DFT results

Q: What does DFT-r2SCAN give for the neutral Zn vacancy (next to 1 Ti, 6 Zn and 7 Zr) in Zr-Ti-Zn compound Zr$_5$TiZn$_6$ in Cmmm, orthorhombic (36-atom simulation cell)?
A: The largest shift of a host atom is 0.165 Å.

Q: What does DFT-r2SCAN give for a neutral Se interstitial in wurtzite MgSe in P63mc (36-atom cell)?
A: The largest shift of a host atom is 1.276 Å.

Task: estimate the DFT-r2SCAN result for the neutral H self-interstitial in H$_3$CuZnO$_3$Cl in P2$_1$/m, monoclinic (36-atom simulation cell).
Answer: largest shift of a host atom 2.235 Å

Task: estimate the DFT-r2SCAN result for the neutral Ba self-interstitial in SrBa$_2$B$_2$O$_6$ in C2/m, monoclinic (33-atom simulation cell).
Answer: largest shift of a host atom 1.307 Å

Task: estimate the DFT-r2SCAN result for a neutral interstitial He atom in Ti$_5$TaN$_6$ (titanium tantalum nitride) in C2/m, monoclinic (36-atom simulation cell).
Answer: largest shift of a host atom 0.190 Å

Q: What does DFT-r2SCAN give for a neutral O interstitial in Fe8Al in I4/mmm (27-atom cell)?
A: The largest shift of a host atom is 0.418 Å.

Q: What does DFT-r2SCAN give for a neutral B interstitial in LaTiGe3 in P63/mmc (30-atom cell)?
A: The largest shift of a host atom is 0.260 Å.

Task: estimate the DFT-r2SCAN result for a neutral interstitial Li atom in NbSi$_4$C$_5$ in P3m1, trigonal (70-atom simulation cell).
Answer: largest shift of a host atom 0.140 Å